Computed values

| Compound | Symmetry | Theory | Formation energy from the elements [eV/atom] |
|---|---|---|---|
| SnAgCa2 | Fm-3m, no. 225 | rev-vdW-DF2 | -0.58 |
| SnAuAgLi2S4 | I222, no. 23 | PBEsol | -0.44 |